Relaxed structures from a DFT study of S on Mo's site at the ⟨100⟩ edge dislocation in Mo (Im-3m)

They can include metastable forms and reference structures, such as a clean host or a free molecule. Learned potentials proposed many of the starting structures, and made any amorphous part.

The defect in the dipole's cell (Mo587S), relaxed in PBEsol with the first 370 atoms held:
588
Lattice="33.1361 0 0 0.0801 30.9729 2.2131 0 0 8.8525" pbc="T T T"
Mo 2.434 0.115 2.214
Mo 5.752 0.269 2.214
Mo 12.323 0.321 2.215
Mo 9.05 0.395 2.215
Mo 0.67 2.172 2.214
Mo 3.99 2.324 2.214
Mo 14.122 2.3 2.215
Mo 7.349 2.524 2.214
Mo 10.694 2.629 2.215
Mo 19.206 4.133 2.215
Mo 28.83 4.128 2.214
Mo 15.973 4.303 2.215
Mo 32.056 4.253 2.214
Mo 2.166 4.386 2.214
Mo 5.458 4.538 2.214
Mo 12.685 4.525 2.216
Mo 8.857 4.796 2.215
Mo 24.039 6.228 2.215
Mo 20.884 6.273 2.215
Mo 27.196 6.273 2.215
Mo 17.724 6.394 2.215
Mo 30.359 6.372 2.214
Mo 0.39 6.494 2.215
Mo 3.573 6.622 2.215
Mo 11.289 6.626 2.218
Mo 14.548 6.554 2.215
Mo 6.757 6.777 2.215
Mo 19.416 8.543 2.215
Mo 22.511 8.459 2.215
Mo 25.614 8.457 2.215
Mo 28.721 8.528 2.214
Mo 31.82 8.642 2.214
Mo 16.344 8.687 2.215
Mo 1.76 8.773 2.214
Mo 13.34 8.846 2.216
Mo 4.787 8.926 2.214
Mo 7.712 9.121 2.216
Mo 10.466 9.086 2.216
Mo 21.018 10.728 2.215
Mo 24.078 10.677 2.214
Mo 27.144 10.715 2.214
Mo 30.202 10.817 2.214
Mo 17.98 10.856 2.215
Mo 0.104 10.951 2.214
Mo 14.979 11.032 2.215
Mo 3.113 11.105 2.214
Mo 12.019 11.245 2.215
Mo 6.087 11.284 2.215
Mo 9.059 11.44 2.216
Mo 22.566 12.93 2.214
Mo 25.606 12.921 2.214
Mo 19.54 13.039 2.215
Mo 28.644 13.005 2.214
Mo 31.664 13.139 2.214
Mo 16.539 13.212 2.215
Mo 1.531 13.295 2.214
Mo 13.554 13.409 2.215
Mo 4.524 13.46 2.214
Mo 7.526 13.598 2.215
Mo 10.556 13.59 2.215
Mo 30.127 15.33 2.214
Mo 18.055 15.391 2.215
Mo 33.128 15.487 2.214
Mo 2.993 15.645 2.214
Mo 15.066 15.583 2.214
Mo 6.005 15.781 2.215
Mo 9.036 15.83 2.215
Mo 12.066 15.757 2.214
Mo 1.456 17.835 2.215
Mo 13.58 17.935 2.214
Mo 4.477 17.969 2.215
Mo 10.555 18.044 2.214
Mo 7.514 18.054 2.215
Mo 2.918 20.157 2.215
Mo 12.102 20.246 2.214
Mo 5.977 20.26 2.215
Mo 9.043 20.297 2.214
Mo 4.4 22.446 2.214
Mo 7.506 22.517 2.214
Mo 10.61 22.515 2.213
Mo 2.761 24.602 2.214
Mo 5.925 24.702 2.214
Mo 9.081 24.747 2.214
Mo 12.236 24.702 2.214
Mo 4.29 26.847 2.214
Mo 7.504 26.938 2.214
Mo 10.705 26.945 2.214
Mo 2.599 28.945 2.214
Mo 5.874 29.08 2.214
Mo 12.366 29.101 2.214
Mo 9.124 29.161 2.214
Mo 0.778 0.038 4.427
Mo 4.091 0.192 4.427
Mo 13.983 0.196 4.428
Mo 7.407 0.346 4.428
Mo 10.68 0.395 4.428
Mo 32.161 2.1 4.427
Mo 2.322 2.247 4.427
Mo 15.801 2.174 4.428
Mo 5.661 2.414 4.427
Mo 12.339 2.514 4.428
Mo 9 2.595 4.428
Mo 17.583 4.215 4.428
Mo 30.44 4.188 4.428
Mo 0.538 4.319 4.428
Mo 14.342 4.405 4.428
Mo 3.791 4.456 4.427
Mo 7.144 4.661 4.428
Mo 10.455 4.899 4.429
Mo 22.459 6.238 4.428
Mo 25.615 6.241 4.428
Mo 19.301 6.326 4.428
Mo 28.774 6.317 4.427
Mo 31.938 6.432 4.428
Mo 16.128 6.475 4.428
Mo 1.97 6.557 4.427
Mo 12.932 6.615 4.43
Mo 5.148 6.69 4.428
Mo 8.415 6.878 4.427
Mo 24.06 8.447 4.428
Mo 20.96 8.493 4.428
Mo 27.167 8.486 4.428
Mo 17.872 8.609 4.428
Mo 30.271 8.582 4.427
Mo 0.225 8.705 4.427
Mo 3.281 8.844 4.428
Mo 14.824 8.769 4.429
Mo 11.86 8.926 4.429
Mo 6.259 9.002 4.428
Mo 9.098 9.301 4.43
Mo 22.546 10.692 4.428
Mo 25.611 10.685 4.427
Mo 19.496 10.786 4.428
Mo 28.675 10.76 4.427
Mo 16.474 10.94 4.428
Mo 31.725 10.88 4.427
Mo 1.613 11.026 4.427
Mo 13.495 11.123 4.428
Mo 4.602 11.191 4.428
Mo 7.555 11.398 4.428
Mo 10.557 11.389 4.429
Mo 24.086 12.912 4.427
Mo 21.05 12.973 4.428
Mo 27.127 12.953 4.427
Mo 18.036 13.118 4.428
Mo 30.156 13.068 4.427
Mo 0.031 13.216 4.427
Mo 15.046 13.31 4.428
Mo 3.028 13.378 4.427
Mo 6.022 13.54 4.428
Mo 12.062 13.508 4.428
Mo 9.043 13.622 4.428
Mo 31.628 15.407 4.428
Mo 16.56 15.487 4.427
Mo 1.492 15.567 4.427
Mo 4.498 15.715 4.428
Mo 13.567 15.676 4.427
Mo 7.518 15.821 4.428
Mo 10.553 15.811 4.428
Mo 33.089 17.759 4.428
Mo 2.965 17.906 4.428
Mo 15.084 17.856 4.427
Mo 5.994 18.022 4.428
Mo 12.071 18.002 4.427
Mo 9.035 18.062 4.428
Mo 1.396 20.094 4.428
Mo 4.446 20.214 4.428
Mo 13.624 20.189 4.427
Mo 7.51 20.289 4.427
Mo 10.575 20.283 4.427
Mo 2.85 22.392 4.428
Mo 5.954 22.488 4.427
Mo 9.06 22.527 4.427
Mo 12.161 22.481 4.427
Mo 4.346 24.657 4.427
Mo 7.506 24.734 4.427
Mo 10.661 24.736 4.427
Mo 2.68 26.786 4.427
Mo 5.898 26.898 4.427
Mo 12.31 26.905 4.427
Mo 9.107 26.956 4.427
Mo 4.24 29.016 4.427
Mo 14.005 29.014 4.428
Mo 7.503 29.132 4.427
Mo 10.745 29.151 4.428
Mo 2.434 0.115 6.641
Mo 5.753 0.269 6.64
Mo 12.323 0.321 6.641
Mo 9.05 0.395 6.641
Mo 0.67 2.172 6.641
Mo 3.99 2.324 6.64
Mo 14.122 2.3 6.641
Mo 7.349 2.524 6.641
Mo 10.694 2.629 6.641
Mo 19.206 4.133 6.641
Mo 28.83 4.128 6.641
Mo 15.973 4.303 6.641
Mo 32.056 4.253 6.641
Mo 2.166 4.386 6.641
Mo 5.458 4.538 6.64
Mo 12.685 4.525 6.642
Mo 8.857 4.797 6.641
Mo 24.039 6.228 6.641
Mo 20.884 6.273 6.641
Mo 27.196 6.273 6.641
Mo 17.724 6.394 6.641
Mo 30.359 6.372 6.64
Mo 0.39 6.494 6.641
Mo 3.573 6.622 6.641
Mo 11.289 6.626 6.643
Mo 14.548 6.554 6.642
Mo 6.757 6.777 6.641
Mo 19.416 8.543 6.641
Mo 22.511 8.459 6.641
Mo 25.614 8.457 6.641
Mo 28.721 8.528 6.641
Mo 31.82 8.642 6.64
Mo 16.344 8.687 6.642
Mo 1.76 8.773 6.64
Mo 13.34 8.846 6.643
Mo 4.787 8.926 6.641
Mo 7.712 9.121 6.642
Mo 10.466 9.086 6.643
Mo 21.018 10.728 6.641
Mo 24.078 10.677 6.641
Mo 27.144 10.715 6.64
Mo 30.202 10.817 6.64
Mo 17.98 10.856 6.641
Mo 0.104 10.951 6.64
Mo 14.979 11.032 6.641
Mo 3.113 11.105 6.64
Mo 12.019 11.245 6.641
Mo 6.087 11.284 6.641
Mo 9.059 11.44 6.642
Mo 22.566 12.93 6.641
Mo 25.606 12.921 6.64
Mo 19.54 13.039 6.641
Mo 28.644 13.005 6.64
Mo 31.664 13.139 6.64
Mo 16.539 13.212 6.641
Mo 1.531 13.295 6.64
Mo 13.554 13.409 6.641
Mo 4.524 13.46 6.64
Mo 7.526 13.598 6.641
Mo 10.556 13.59 6.641
Mo 30.127 15.33 6.64
Mo 18.055 15.391 6.641
Mo 33.128 15.487 6.64
Mo 2.993 15.645 6.641
Mo 15.066 15.583 6.64
Mo 6.005 15.781 6.641
Mo 9.036 15.83 6.641
Mo 12.066 15.757 6.641
Mo 1.456 17.835 6.641
Mo 13.58 17.935 6.64
Mo 4.477 17.969 6.641
Mo 10.555 18.044 6.64
Mo 7.514 18.054 6.641
Mo 2.918 20.157 6.641
Mo 12.102 20.246 6.64
Mo 5.977 20.26 6.641
Mo 9.043 20.297 6.64
Mo 4.4 22.446 6.641
Mo 7.506 22.517 6.64
Mo 10.61 22.515 6.64
Mo 2.761 24.602 6.641
Mo 5.925 24.702 6.64
Mo 9.081 24.747 6.64
Mo 12.236 24.702 6.64
Mo 4.29 26.847 6.64
Mo 7.504 26.938 6.64
Mo 10.705 26.945 6.64
Mo 2.599 28.945 6.64
Mo 5.874 29.08 6.64
Mo 12.366 29.101 6.641
Mo 9.124 29.161 6.64
Mo 0.778 0.038 8.854
Mo 4.091 0.192 8.854
Mo 13.983 0.196 8.854
Mo 7.407 0.346 8.854
Mo 10.68 0.395 8.855
Mo 32.161 2.1 8.854
Mo 2.322 2.247 8.854
Mo 15.801 2.174 8.855
Mo 5.661 2.414 8.854
Mo 12.339 2.514 8.855
Mo 9 2.595 8.855
Mo 17.583 4.215 8.854
Mo 30.44 4.188 8.854
Mo 0.538 4.319 8.854
Mo 14.341 4.405 8.855
Mo 3.791 4.456 8.854
Mo 7.144 4.661 8.855
Mo 10.456 4.897 8.856
Mo 22.459 6.238 8.855
Mo 25.615 6.241 8.855
Mo 19.301 6.326 8.855
Mo 28.774 6.317 8.854
Mo 31.938 6.432 8.855
Mo 16.128 6.475 8.855
Mo 1.97 6.557 8.854
Mo 12.932 6.615 8.857
Mo 5.148 6.69 8.855
Mo 8.415 6.878 8.854
Mo 24.06 8.447 8.855
Mo 20.96 8.493 8.855
Mo 27.167 8.486 8.854
Mo 17.872 8.609 8.855
Mo 30.271 8.582 8.854
Mo 0.225 8.705 8.854
Mo 3.281 8.844 8.854
Mo 14.824 8.769 8.856
Mo 11.86 8.926 8.856
Mo 6.259 9.002 8.855
Mo 9.098 9.301 8.856
Mo 22.546 10.692 8.854
Mo 25.611 10.685 8.854
Mo 19.496 10.786 8.855
Mo 28.675 10.76 8.854
Mo 16.474 10.94 8.855
Mo 31.725 10.88 8.854
Mo 1.613 11.026 8.854
Mo 13.495 11.123 8.855
Mo 4.602 11.192 8.854
Mo 7.555 11.398 8.854
Mo 10.557 11.389 8.855
Mo 24.086 12.912 8.854
Mo 21.05 12.973 8.854
Mo 27.127 12.953 8.854
Mo 18.036 13.118 8.855
Mo 30.156 13.068 8.854
Mo 0.031 13.216 8.854
Mo 15.046 13.31 8.855
Mo 3.028 13.378 8.854
Mo 6.022 13.54 8.855
Mo 12.062 13.508 8.855
Mo 9.043 13.622 8.855
Mo 31.628 15.407 8.854
Mo 16.56 15.487 8.854
Mo 1.492 15.567 8.854
Mo 4.498 15.715 8.855
Mo 13.567 15.676 8.854
Mo 7.518 15.821 8.855
Mo 10.553 15.811 8.854
Mo 33.089 17.759 8.855
Mo 2.965 17.906 8.854
Mo 15.084 17.856 8.854
Mo 5.994 18.022 8.855
Mo 12.071 18.002 8.854
Mo 9.035 18.062 8.854
Mo 1.396 20.094 8.855
Mo 4.446 20.214 8.854
Mo 13.624 20.189 8.854
Mo 7.51 20.289 8.854
Mo 10.575 20.283 8.854
Mo 2.85 22.392 8.854
Mo 5.954 22.488 8.854
Mo 9.06 22.527 8.854
Mo 12.161 22.481 8.854
Mo 4.346 24.657 8.854
Mo 7.506 24.734 8.854
Mo 10.661 24.736 8.853
Mo 2.68 26.786 8.854
Mo 5.898 26.898 8.854
Mo 12.31 26.905 8.854
Mo 9.107 26.956 8.854
Mo 4.24 29.016 8.854
Mo 14.005 29.014 8.854
Mo 7.503 29.132 8.854
Mo 10.745 29.151 8.854
Mo 22.732 21.869 2.147
Mo 15.669 0.063 2.215
Mo 24.004 1.805 2.215
Mo 20.759 1.892 2.214
Mo 27.245 1.88 2.215
Mo 30.517 2.026 2.215
Mo 17.467 2.068 2.215
Mo 22.422 4.03 2.215
Mo 25.62 4.029 2.215
Mo 24.086 15.145 2.213
Mo 21.058 15.222 2.21
Mo 27.115 15.198 2.209
Mo 22.574 17.391 2.211
Mo 25.593 17.38 2.213
Mo 28.589 17.517 2.211
Mo 19.579 17.564 2.213
Mo 31.586 17.678 2.214
Mo 16.586 17.761 2.213
Mo 24.075 19.544 2.211
Mo 21.123 19.715 2.207
Mo 27.028 19.688 2.214
Mo 18.155 19.93 2.212
Mo 30 19.863 2.213
Mo 33.013 20.021 2.214
Mo 15.144 20.114 2.213
Mo 25.397 21.856 2.175
Mo 28.316 22.038 2.209
Mo 19.823 22.091 2.207
Mo 31.353 22.192 2.213
Mo 1.3 22.328 2.215
Mo 16.787 22.274 2.211
Mo 13.708 22.427 2.213
Mo 21.741 24.217 2.237
Mo 26.378 24.19 2.231
Mo 29.574 24.33 2.213
Mo 18.554 24.395 2.214
Mo 32.737 24.472 2.217
Mo 15.393 24.572 2.214
Mo 20.425 26.425 2.239
Mo 27.724 26.404 2.227
Mo 30.965 26.578 2.215
Mo 1.066 26.719 2.214
Mo 17.156 26.661 2.217
Mo 13.918 26.838 2.214
Mo 22.374 28.402 2.209
Mo 25.733 28.376 2.204
Mo 29.139 28.639 2.214
Mo 18.991 28.684 2.216
Mo 32.449 28.799 2.215
Mo 15.652 28.907 2.215
Mo 24.072 30.554 2.217
Mo 20.784 30.698 2.218
Mo 27.354 30.678 2.215
Mo 17.433 30.919 2.216
Mo 30.68 30.856 2.215
Mo 23.986 26.142 2.25
Mo 22.384 1.829 4.427
Mo 25.62 1.822 4.427
Mo 19.115 1.975 4.424
Mo 28.876 1.952 4.426
Mo 24.019 4.015 4.428
Mo 20.815 4.074 4.428
Mo 27.22 4.069 4.428
Mo 22.57 15.167 4.427
Mo 25.603 15.156 4.427
Mo 19.556 15.298 4.428
Mo 28.622 15.26 4.427
Mo 24.082 17.362 4.427
Mo 27.097 17.434 4.427
Mo 21.067 17.462 4.427
Mo 30.089 17.597 4.428
Mo 18.082 17.661 4.427
Mo 22.585 19.587 4.426
Mo 25.561 19.589 4.427
Mo 19.643 19.833 4.427
Mo 28.511 19.781 4.427
Mo 31.504 19.944 4.428
Mo 16.654 20.027 4.427
Mo 24.027 21.734 4.425
Mo 21.279 21.973 4.425
Mo 26.843 21.96 4.427
Mo 29.826 22.115 4.428
Mo 18.305 22.177 4.426
Mo 32.89 22.262 4.428
Mo 15.251 22.357 4.427
Mo 24.663 24.231 4.422
Mo 20.17 24.284 4.426
Mo 27.947 24.253 4.427
Mo 31.139 24.405 4.428
Mo 1.179 24.538 4.427
Mo 16.995 24.485 4.427
Mo 13.82 24.644 4.427
Mo 22.27 26.225 4.427
Mo 26.036 26.324 4.429
Mo 29.342 26.499 4.428
Mo 18.803 26.552 4.427
Mo 32.589 26.65 4.428
Mo 15.535 26.753 4.427
Mo 24.066 28.328 4.428
Mo 20.718 28.532 4.427
Mo 27.462 28.541 4.429
Mo 30.8 28.722 4.428
Mo 17.319 28.798 4.427
Mo 0.96 28.874 4.428
Mo 22.436 30.599 4.427
Mo 25.705 30.585 4.428
Mo 19.12 30.802 4.427
Mo 29.02 30.769 4.428
Mo 32.341 30.935 4.427
Mo 15.666 0.064 6.641
Mo 24.004 1.804 6.641
Mo 20.757 1.893 6.641
Mo 27.244 1.88 6.641
Mo 30.516 2.023 6.641
Mo 17.466 2.067 6.641
Mo 22.422 4.032 6.641
Mo 25.619 4.029 6.641
Mo 24.086 15.145 6.64
Mo 21.058 15.222 6.645
Mo 27.115 15.198 6.645
Mo 22.573 17.391 6.643
Mo 25.593 17.38 6.641
Mo 28.589 17.517 6.643
Mo 19.578 17.564 6.642
Mo 31.586 17.678 6.641
Mo 16.586 17.761 6.642
Mo 24.075 19.544 6.641
Mo 21.124 19.715 6.646
Mo 27.028 19.688 6.64
Mo 18.155 19.93 6.641
Mo 30 19.862 6.642
Mo 33.013 20.021 6.642
Mo 15.144 20.114 6.641
Mo 28.314 22.039 6.645
Mo 19.822 22.091 6.643
Mo 31.353 22.191 6.642
Mo 1.3 22.329 6.641
Mo 16.787 22.274 6.642
Mo 13.708 22.427 6.641
Mo 21.742 24.22 6.611
Mo 26.377 24.191 6.623
Mo 29.573 24.331 6.642
Mo 18.553 24.395 6.638
Mo 32.737 24.473 6.639
Mo 15.393 24.572 6.639
Mo 23.996 26.142 6.608
Mo 20.423 26.425 6.614
Mo 27.724 26.404 6.63
Mo 30.965 26.578 6.641
Mo 1.066 26.719 6.641
Mo 17.155 26.661 6.637
Mo 13.918 26.838 6.64
Mo 22.375 28.401 6.644
Mo 29.139 28.639 6.644
Mo 18.991 28.684 6.637
Mo 32.45 28.8 6.641
Mo 15.652 28.907 6.64
Mo 24.072 30.554 6.638
Mo 20.784 30.698 6.636
Mo 27.354 30.678 6.642
Mo 17.433 30.918 6.639
Mo 30.68 30.856 6.64
Mo 22.73 21.868 6.7
Mo 25.395 21.858 6.678
Mo 25.735 28.377 6.653
Mo 22.384 1.83 8.854
Mo 25.62 1.822 8.855
Mo 19.115 1.975 8.856
Mo 28.876 1.952 8.857
Mo 24.019 4.015 8.854
Mo 20.815 4.074 8.854
Mo 27.22 4.069 8.855
Mo 22.571 15.169 8.853
Mo 25.603 15.159 8.853
Mo 19.556 15.297 8.854
Mo 28.622 15.257 8.853
Mo 24.082 17.363 8.853
Mo 21.081 17.481 8.853
Mo 27.085 17.452 8.853
Mo 30.083 17.595 8.854
Mo 18.086 17.659 8.853
Mo 25.521 19.647 8.852
Mo 22.633 19.664 8.852
Mo 19.649 19.834 8.852
Mo 28.503 19.785 8.853
Mo 31.5 19.945 8.854
Mo 16.657 20.028 8.853
Mo 21.375 21.994 8.851
Mo 26.772 21.957 8.853
Mo 29.816 22.111 8.854
Mo 18.329 22.18 8.852
Mo 32.89 22.263 8.854
Mo 15.254 22.357 8.853
Mo 24.094 22.97 8.851
Mo 28.007 24.249 8.854
Mo 20.144 24.289 8.852
Mo 31.153 24.402 8.854
Mo 1.181 24.538 8.853
Mo 16.989 24.486 8.853
Mo 13.82 24.644 8.853
S 24.051 25.267 8.855
Mo 21.938 26.311 8.851
Mo 26.192 26.255 8.856
Mo 29.365 26.502 8.855
Mo 18.775 26.561 8.852
Mo 32.59 26.649 8.854
Mo 15.535 26.754 8.854
Mo 24.066 28.339 8.855
Mo 27.48 28.537 8.854
Mo 20.642 28.571 8.853
Mo 30.802 28.725 8.854
Mo 17.313 28.801 8.854
Mo 0.961 28.873 8.854
Mo 22.436 30.596 8.853
Mo 25.707 30.583 8.855
Mo 19.105 30.815 8.854
Mo 29.021 30.777 8.855
Mo 32.342 30.935 8.854
